Computed values

Crystal, Case, Method, Remark, Bader charge of N (ground state) [e], "Bader charge of N (with the core hole, counting its charge) [e]"
β-Si3N4(0001) slab terminated by 6.0 NH2 and 6.0 NH per square nanometer of surface, "surface N atom (bonded to 2 Si, and to Hf of the adsorbate; 1.5 Å below the adsorbate-free surface's top heavy atom) beside the adsorbed product of the step Hf-N-H* + AlMe3 → Hf-N-AlMe2* + CH4 (earlier: HfCl4 binds at N-H and loses Cl as HCl, then NH3 replaces the grafted group's Cl with NH2, releasing HCl (three times)), θ = 0.67 nm⁻²", r2SCAN on r2SCAN+rVV10 geometries, the product may have lower forms, -2.18, -1.64